Calculated properties

Q: What does BEEF-vdW give for a neutral niobium vacancy (V_Nb) in NbTaHf2C4 [No. 166] (32-atom cell, μ_i = μ_i(pure element)) (remark: doubtful: it includes the strain energy of another functional's geometry)?
A: The E_f is 6.5 eV.

Task: estimate the DFT (LDA) result for a neutral aluminum vacancy (V_Al) (site 1 of 2) in NbTaAl2O8 [No. 8] (36-atom cell, μ_i = μ_i(pure element)) (remark: doubtful: it includes the strain energy of another functional's geometry).
Answer: E_f 14.6 eV

Task: estimate the DFT-PBEsol result for a neutral molybdenum vacancy (V_Mo) in MoNbO4 [No. 119] (30-atom cell, μ_i = μ_i(pure element)).
Answer: E_f 1.8 eV

Task: estimate the DFT-PBEsol result for a neutral Ba vacancy in BaCaMg [I4mm] (27-atom cell, from the pure elements).
Answer: E_f 1.4 eV

Task: estimate the DFT (LDA) result for a neutral ruthenium antisite on the rhodium site (Ru_Rh) (next to 12 Rh) in Rh7Ru [No. 225] (Rh-rich environment, 32 atoms per supercell) (remark: doubtful: it includes the strain energy of another functional's geometry).
Answer: E_f -0.3 eV

Task: estimate the DFT (r2SCAN) result for a neutral Pb vacancy in CsPbI3 [Cmcm] (30-atom cell, from the pure elements).
Answer: E_f 3.8 eV

Task: estimate the SG4 result for a neutral copper vacancy (V_Cu) in CuPt2Y [No. 123] (32-atom cell, μ_i = μ_i(pure element)) (remark: doubtful: it includes the strain energy of another functional's geometry).
Answer: E_f 1.1 eV

Task: estimate the PET-OMat-S (machine-learned potential) result for a neutral yttrium antisite on the platinum site (Y_Pt) in Al3Pt2Y [No. 164] (54-atom cell, μ_i = μ_i(pure element)).
Answer: E_f 3.0 eV

Q: What does DFT-PBEsol give for a neutral Ni vacancy (next to 8 Ni and 4 Sn) in Ni6InSn [P4/mmm] (32-atom cell, from the pure elements)?
A: The E_f is 1.1 eV.

Q: What does hybrid DFT (HSE06) give for a neutral Ir vacancy in Y3Ir2NiAl3 [P31m] (27-atom cell, from the pure elements) (remark: doubtful: it includes the strain energy of another functional's geometry)?
A: The E_f is 1.9 eV.

Q: What does DFT-PBEsol give for a neutral chromium vacancy (V_Cr) in Mn3Cr4CeO12 [No. 204] (40-atom cell, μ_i = μ_i(pure element)) (remark: not the ground state)?
A: The E_f is 2.5 eV.

Q: What does DFT (LDA) give for a neutral iodine vacancy (V_I) in RbGeBr2I [No. 11] (30-atom cell, μ_i = μ_i(pure element)) (remark: doubtful: it includes the strain energy of another functional's geometry)?
A: The E_f is 2.7 eV.